First-principles data

PBE predicts that NiSi2 (#225) (+2.4% uniaxial strain along [001], other dimensions held) has a N(E) within ~0.2 eV of EF of 0.309 states/eV per atom, an average electron speed at the Fermi level of 6.970 10⁵ m/s, an energy difference ΔE with respect to the unstrained lattice of 4.057 meV per atom and a uniaxial stress σ (positive in tension) of 4.008 GPa.

PBEsol predicts that Ba2RuNbO6 (#123) (+1.5% biaxial strain in the (110) plane) has a N(E) within ~0.2 eV of EF of 0.312 states/eV per atom, a spin polarization P close to the Fermi level of -18.71 %, a largest local magnetic moment (spin contribution) of 0.602 μB, an energy difference ΔE with respect to the unstrained lattice of 5.877 meV per atom and a mean biaxial stress (tension positive) of 4.859 GPa.

r2SCAN+D3(BJ) gives BiGaSb2Te6 (#160) a N(E) within ~0.2 eV of EF of 0.119 states/eV per atom.

r2SCAN predicts that Mn3Ni3Sn2 (Pm) has a N(E) within ~0.2 eV of EF of 0.512 states/eV per atom, a spin polarization P close to the Fermi level of -9.36 % and a largest local magnetic moment (spin contribution) of 3.769 μB.